According to r²SCAN, Co$_{3}$NiSi$_{8}$ (space group #166) (uniaxial strain ∥ [11$\bar{2}$0]: +1%) has a density of states within about 0.4 eV of the Fermi level of 0.257 states/eV per atom.
At the optB88-vdW level, SnMoS$_{2}$Se$_{2}$ (space group #156) shows a density of states within about 0.2 eV of the Fermi level of 0.248 states/eV per atom.
At the revTPSS level, SnGe2Si5 (space group P3m1) (-0.8% biaxial strain in the (0001) plane) shows a density of states within about 0.2 eV of the Fermi level of 0.139 states/eV per atom, an energy relative to the unstrained cell of 3.797 meV/atom and a mean in-plane stress, positive in tension of -1.460 GPa.
At the PBE+D3 level, ordered Ge$_{0.2}$Si$_{0.8}$C (space group #156) (ε$_{biax}$ = +1% in the (0001) plane) shows a mean electron effective mass of 0.34 m_e.
According to GGA-PBE, orthorhombic NiGe (space group #62) has a formation energy of -0.31 eV/atom.
At the PBE+D3(BJ) level, TiReS$_{4}$ (space group #164) shows a net magnetic moment of 0.07 μB/atom.
As measured, Nb2O5 (phase not stated) has a formation enthalpy of -455.2 kcal/mol (298 K, combustion calorimetry). According to GGA-PBEsol, Nb$_{2}$O$_{5}$ (space group #55) has a formation energy of -2.68 eV/atom.
At the GGA-PBEsol level, Zr2CrB2 (space group P4/mbm) (+2% biaxial strain in the (001) plane) (remark: not the ground state) shows a net magnetic moment of 0.18 μB/atom.